Computed values

ScTiSnN (scandium titanium tin nitride) in P-3m1, neutral missing Sc atom (v_Sc), 32-atom supercell, referenced to the pure elements | r2SCAN+SOC (remark: doubtful: it includes the strain energy of another functional's geometry) | formation energy: 3.25 eV
Ca2Rh3Zn intermetallic in R-3m, neutral missing Zn atom (v_Zn), 24-atom supercell, referenced to the pure elements | DFT-PBEsol | formation energy: 2.39 eV
Mg2Ni3Si Laves phase, neutral Mg-on-Ni antisite defect (Mg_Ni), 24-atom supercell, referenced to the pure elements | DFT-PBEsol | formation energy: 1.72 eV
MgHg2Zn2Te5 (magnesium mercury zinc telluride) in Cm, neutral missing Zn atom (v_Zn) (site 2 of 2), 30-atom supercell, referenced to the pure elements | r2SCAN+SOC (remark: doubtful: it includes the strain energy of another functional's geometry) | formation energy: 2.10 eV
Ge3SiC4 in P-6m2, neutral Ge vacancy (site 1 of 2), 32-atom cell, from the pure elements | r2SCAN+rVV10 | formation energy: 7.09 eV
As2Bi4S3 in P-3m1, neutral missing S atom (v_S) (3-fold site), 36-atom supercell, referenced to the pure elements | DFT (LDA) (remark: doubtful: it includes the strain energy of another functional's geometry) | formation energy: 1.56 eV
Co5NiCu2 in Pmm2, neutral Co-on-Cu antisite (next to 10 Co and 2 Cu), 32-atom cell, from the pure elements | SevenNet-l3i5 (machine-learned potential) | formation energy: -0.35 eV
Li3LuBr6 (lithium lutetium bromide) in C2, neutral interstitial O (O_i), 50-atom supercell, referenced to the pure elements | rev-vdW-DF2 (remark: doubtful: it includes the strain energy of another functional's geometry) | formation energy: -0.15 eV
Ba2RuAlO6 (barium ruthenium aluminum oxide) in Fm-3m, neutral missing Ba atom (v_Ba), 30-atom supercell, referenced to the pure elements | SevenNet-l3i5 (machine-learned potential) (remark: not the ground state) | formation energy: 7.26 eV
Ti2NbAl9 intermetallic in I4/mmm, neutral missing Ti atom (v_Ti), 48-atom supercell, referenced to the pure elements | DFT-r2SCAN | formation energy: 2.79 eV
Sr2Mg4InGa3 in P-4m2, neutral In-on-Ga antisite (4-fold site), 30-atom cell, from the pure elements | DFT-PBEsol | formation energy: -0.14 eV
W2TiMoS8 (tungsten titanium molybdenum sulfide) in Pmm2, neutral missing S atom (v_S) (next to 1 Mo and 2 W), 24-atom supercell, referenced to the pure elements | HSE06+D3(BJ) (remark: doubtful: it includes the strain energy of another functional's geometry) | formation energy: 4.18 eV